First-principles data

| crystal | space group | case | method | remark | calculated band-gap energy [eV] |
|---|---|---|---|---|---|
| AlGeNO2 | Imma | - | HSE06 hybrid DFT | - | 0.9 |
| Ta2GaCl6 | C2/m | lattice parameters set to V2GaCl6 values | N12 | doubtful: a missing or small moment may come from starting with too little spin, or none | 0.0 |
| GaB2As2Sb | Imm2 | +1% biaxial strain in the (100) plane, other dimensions held | GGA-PBEsol | - | 0.0 |
| C10H18Br2N4S2Sn | P-1 | under 3 GPa | HSE06+D3(BJ) | - | 4.6 |